crystal & space group & case & theory & result \\
\hline
Co$_{4}$ZrSc & F-43m & - & SevenNet-0 (machine-learned potential) & K$_{0}$ 147 GPa \\
epsilon-Fe2N-type W$_{2}$C & - & - & revTPSS & electronic DOS in a window of about ±0.2 eV centered on the Fermi energy 0.557 states/eV per atom \\
ReTiSe$_{4}$ & P-6m2 & at 0.5 GPa & PBE+D3(BJ) & net magnetic moment μ 0.07 μB/atom \\
Sn$_{3}$MgO$_{4}$ & I4mm & - & rev-vdW-DF2 & cell volume per atom 17.5 Å3/atom \\